- ordered Cd0.5Mg0.375Zn0.125S0.25Te0.75 (Cm): HSE (remark: doubtful: it includes the strain energy of another functional's geometry) energy of mixing from Cd2Zn2STe3 and Cd2Mg2STe3 in the P3m1 structure -18.87 meV/atom